[r2SCAN ΔSCF on r2SCAN+rVV10 geometries] α-cristobalite-type SiO2(101) with 4.9 CH3/nm² attached to surface silicon atoms, N atom (in C2H6N; bonded to 2 C, and to Si of the surface) of reacted Sn(NMe2)4 (split into C7H21N3Sn (with CH3 from the slab, with no bond to the surface) and C2H6N (on Si)), surface concentration Γ = 0.61 nm⁻² (remark: its lab check passed, but had no case like this; other products may be lower): core-level N 1s binding energy (from the vacuum level of the adsorbate-free surface, calibrated to one measured line) = 403.13 eV
[RPBE ΔSCF on r2SCAN+rVV10 geometries] bare TiSi2 (001) substrate (C54 phase), N atom (bonded to 2 H and C, and to Ti of the surface) of intact adsorbed aniline, surface concentration Γ = 0.64 nm⁻² (remark: its lab check passed, but had no case like this; the thin slab distorts; the surface is metastable, as it has a lower form; a bond of the surface opens): core-level N 1s binding energy (from the Fermi level, calibrated to one measured line) = 400.85 eV
[RPBE ΔSCF on r2SCAN+rVV10 geometries] clean Cu(111), N atom (bonded to O, and to 3 Cu of the surface) of intact adsorbed NO, surface concentration Γ = 1.14 nm⁻²: core-level N 1s binding energy (from the Fermi level, calibrated to one measured line) = 399.27 eV
[PBEsol ΔSCF on r2SCAN+rVV10 geometries] β-Si3N4(0001) with 6.0 NH2 and 6.0 NH per nm², N atom (in F4H3MoN2; bonded to H, N and Mo) of the adsorbed product of the step N-MoF5* + N2H4 → N-MoF4(NHNH2)* + HF (earlier: MoF6 binds at N-H and loses F as HF), coverage 0.67 per nm² (remark: its lab check passed, but had no case like this; the product may have lower forms; less sure, as electrons probably drifted into a level that the hole pulls down): core-level N 1s binding energy (from the vacuum level of the adsorbate-free surface, calibrated to one measured line) = 403.11 eV, core-level N 1s binding-energy shift (relative to the substrate's own line) = 2.56 eV
[PBEsol ΔSCF on r2SCAN+rVV10 geometries] bare CoSi2(111), ending in a Si-Co-Si trilayer, N atom (in C2H8NSi; bonded to 2 C and Si, and to Si of the surface) of reacted SiH3(NMe2) (split into C2H8NSi (on Co and Si) and H (on Co and Si)), coverage 0.91 per nm² (remark: its lab check passed, but had no case like this; other products may be lower): core-level N 1s binding energy (from the Fermi level, calibrated to one measured line) = 399.48 eV
[r2SCAN ΔSCF on r2SCAN+rVV10 geometries] clean Ru(0001), N atom (in C6H6N; bonded to H and C, and to Ru of the surface) of the adsorbed product of the step aniline → NHPh* + H* (aniline dissociates at a bond to H), surface concentration Γ = 0.99 nm⁻² (remark: its lab check passed, but had no case like this; the product may have lower forms): core-level N 1s binding energy (from the Fermi level, calibrated to one measured line) = 397.45 eV
[PBEsol ΔSCF on r2SCAN+rVV10 geometries] O-covered Mo(110) (0.50 ML, threefold sites, 2×1), N atom (bonded to 4 Mo of the surface) of adsorbed atomic N, surface concentration Γ = 0.89 nm⁻²: core-level N 1s binding energy (from the Fermi level, calibrated to one measured line) = 397.23 eV
[PBEsol ΔSCF on r2SCAN+rVV10 geometries] amorphous HfO2 surface with OH at an areal density of 6.7 nm⁻², N atom (bonded to N and O) of intact adsorbed N2O, surface concentration Γ = 0.84 nm⁻² (remark: its lab check passed, but had no case like this; one small patch, and a learned potential made the glass; less sure, as electrons probably drifted into a level that the hole pulls down; functionals disagree widely): core-level N 1s binding energy (from the vacuum level of the adsorbate-free surface, calibrated to one measured line) = 409.86 eV
[PBEsol ΔSCF on r2SCAN+rVV10 geometries] amorphous InGaZnO4 surface with OH at an areal density of 6.9 nm⁻², N atom (in C10H31N5Ta; bonded to 2 C and Ta, and to Ga of the surface) of reacted Ta(NMe2)5 (turned into C10H31N5Ta (with H from the slab, on Ga and O)), surface concentration Γ = 0.86 nm⁻² (remark: its lab check passed, but had no case like this; one small patch, and a learned potential made the glass; the surface is metastable, as it has a lower form; other products may be lower): core-level N 1s binding energy (from the vacuum level of the adsorbate-free surface, calibrated to one measured line) = 403.51 eV
[PBEsol ΔSCF on r2SCAN+rVV10 geometries] clean W(110), N atom (bonded to 3 Si, and to W of the surface) of intact adsorbed trisilylamine, surface concentration Γ = 0.88 nm⁻² (remark: its lab check passed, but had no case like this; partly dissociated, with a bond stretched by over 18%; at best metastable, as a reacted form is lower): core-level N 1s binding energy (from the Fermi level, calibrated to one measured line) = 397.61 eV
[PBEsol ΔSCF on r2SCAN+rVV10 geometries] clean NiAl(110) surface, N atom (bonded to 2 H and N) of intact adsorbed N2H4, surface concentration Γ = 1.08 nm⁻² (remark: its lab check passed, but had no case like this): core-level N 1s binding energy (from the Fermi level, calibrated to one measured line) = 399.75 eV
[r2SCAN ΔSCF on r2SCAN+rVV10 geometries] gaseous trimethyl(pyrrolidino)silane (SiMe3(NC4H8)), N atom (bonded to 2 C and Si), isolated molecular species: core-level N 1s binding energy (from the vacuum level, calibrated to one measured line) = 403.34 eV, core-level N 1s binding-energy shift (relative to N bonded to 3 H in gaseous NH3) = -2.18 eV, initial-state part of the N 1s shift (relative to N bonded to 3 H in gaseous NH3) = -0.41 eV, final-state (screening) part of the N 1s shift (relative to N bonded to 3 H in gaseous NH3) = -1.77 eV
[PBEsol ΔSCF on r2SCAN+rVV10 geometries] amorphous Al2O3 surface with OH at an areal density of 7.2 nm⁻², N atom (bonded to 2 C and Si, and to Al of the surface) of intact adsorbed SiH(NMe2)3, surface concentration Γ = 0.90 nm⁻² (remark: its lab check passed, but had no case like this; one small patch, and a learned potential made the glass; the surface is metastable, as it has a lower form): core-level N 1s binding energy (from the vacuum level of the adsorbate-free surface, calibrated to one measured line) = 405.04 eV
[HSE06 ΔSCF on r2SCAN+rVV10 geometries] Si(100)-(2×1), with one Cl on each dimer atom, N atom (in C4H12N2Sn; bonded to 2 C and Sn; N-C 1.45 Å, N-Sn 2.02 Å) of reacted Sn(NMe2)4 (split into C4H12Cl2N2Sn (with Cl2 from the slab, with no bond to the surface) and 2 × C2H6N (on Si)), coverage 0.85 per nm² (remark: its lab check passed, but had no case like this; other products may be lower): core-level N 1s binding energy (from the vacuum level of the adsorbate-free surface, calibrated to one measured line) = 403.42 eV
[PBEsol ΔSCF on r2SCAN+rVV10 geometries] AlN(10-10), with one NH2 on each top Al and one H on each top N, N atom (in C2H7AlN; bonded to 2 H and Al; accepting 2 H bonds from N, donating an H bond to N) of the adsorbed product of the step N-AlEt2* + NH3 → N-AlEt(NH2)* + C2H6 (earlier: AlEt3 monomer binds at N-H and loses Et as C2H6), coverage 1.08 per nm² (remark: its lab check passed, but had no case like this; the product may have lower forms): core-level N 1s binding energy (from the vacuum level of the adsorbate-free surface, calibrated to one measured line) = 401.70 eV, core-level N 1s binding-energy shift (relative to the substrate's own line) = 0.76 eV
[PBEsol ΔSCF on r2SCAN+rVV10 geometries] gaseous N,N'-dimethylacetamidine (HMe-amd), N atom (bonded to H and 2 C), isolated molecular species: core-level N 1s binding energy (from the vacuum level, calibrated to one measured line) = 405.21 eV, core-level N 1s binding-energy shift (relative to N bonded to 3 H in gaseous NH3) = -0.31 eV
[RPBE ΔSCF on r2SCAN+rVV10 geometries] distorted, bare (100) slab of cubic TaN, N atom (bonded to 2 H and C) of intact adsorbed aniline, surface concentration Γ = 0.65 nm⁻² (remark: its lab check passed, but had no case like this; the thin slab distorts; the surface is metastable, as it has a lower form; the slab is probably too thin, so it may be 0.4 eV off): core-level N 1s binding energy (from the Fermi level, calibrated to one measured line) = 400.18 eV, core-level N 1s binding-energy shift (relative to the substrate's own line) = 1.73 eV
[LAK ΔSCF on r2SCAN geometries] amorphous ZrO2 capacitor with TiN(001) electrodes and 5.2 excess O atoms per nm², mean line of the regular N atoms inside the electrode in a stack (remark: one small model of the interface): core-level N 1s binding energy (from the Fermi level, calibrated to one measured line) = 397.23 eV
[r2SCAN ΔSCF on r2SCAN+rVV10 geometries] hydroxylated monoclinic ZrO2(-111), with 4.5 bridging OH per nm², N atom (in C4H12NSi; bonded to 2 C and Si, and to Zr of the surface) of the adsorbed product of the step O-H* + SiH2(NEt2)2 → O-SiH2(NEt2)* + HNEt2, coverage 0.75 per nm² (remark: its lab check passed, but had no case like this; the product may have lower forms): core-level N 1s binding energy (from the vacuum level of the adsorbate-free surface, calibrated to one measured line) = 403.54 eV
[r2SCAN ΔSCF on r2SCAN+rVV10 geometries] clean Co(0001), N atom (in C2H6N; bonded to 2 C, and to 2 Co of the surface) of the adsorbed product of the step SiMe3* → SiMe2* + Me* (earlier: SiMe3(NMe2) dissociates at its bond to NMe2), surface concentration Γ = 1.19 nm⁻² (remark: its lab check passed, but had no case like this; the product may have lower forms): core-level N 1s binding energy (from the Fermi level, calibrated to one measured line) = 397.93 eV
[PBEsol ΔSCF on r2SCAN geometries] monoclinic-phase HfO2(001) capacitor with Ti3AlC(001) electrodes, added N atom (bonded to 2 Al at 2.00 Å, 3 Ti at 2.14 to 2.27 Å and 1 Hf at 2.75 Å; 0.4 Å outside the electrode's outer plane) at interstitial N (0.4 Å outside the electrode's outer plane) in a stack (remark: atoms' shifts narrowly missed their lab check; one small model of the interface; the stack's own moments are left out; the oxide's binding energies are probably too high): core-level N 1s binding energy (from the Fermi level, calibrated to one measured line) = 397.39 eV
[r2SCAN ΔSCF on r2SCAN+rVV10 geometries] clean Al(111), N atom (bonded to 3 H, and to Al of the surface) of intact adsorbed NH3, surface concentration Γ = 0.91 nm⁻² (remark: its lab check passed, but had no case like this): core-level N 1s binding energy (from the Fermi level, calibrated to one measured line) = 400.85 eV
[RPBE ΔSCF on r2SCAN+rVV10 geometries] 0.25 ML O(fcc)/Ir(111)-(2×2), N atom (bonded to 2 C, and to Ir of the surface) of intact adsorbed pyridine, surface concentration Γ = 0.98 nm⁻² (remark: its lab check passed, but had no case like this; at best metastable, as a reacted form is lower): core-level N 1s binding energy (from the Fermi level, calibrated to one measured line) = 399.36 eV
[PBEsol ΔSCF on r2SCAN geometries] amorphous HfO2 and amorphous SiO2 between TiN(001) electrodes with 1.7 more O per nm², N atom (bonded to 5 Ti at 2.08 to 2.14 Å; in the electrode's outer plane against the amorphous SiO2) in a stack (remark: atoms' shifts narrowly missed their lab check; one small model of the interface): core-level N 1s binding energy (from the Fermi level, calibrated to one measured line) = 396.80 eV, core-level N 1s binding-energy shift (relative to the mean line inside the electrode) = -0.59 eV, initial-state part of the N 1s shift (relative to the mean line inside the electrode) = -0.48 eV, final-state (screening) part of the N 1s shift (relative to the mean line inside the electrode) = -0.11 eV